Simulation summary

With r²SCAN on r²SCAN+rVV10 geometries, we obtain for a free-standing (-111) film of 6 cation layers cut from monoclinic (P21/c) HfO2 (with 2 H2O taken up on each face, doped with 1 Ti for Hf per 44 Å² cell, dopants in the outermost cation layer) (remark: the same calculation in r2SCAN+rVV10 missed its lab check) a dopant segregation energy from the center of the film (negative when segregation is favored) of -0.140 eV per Ti.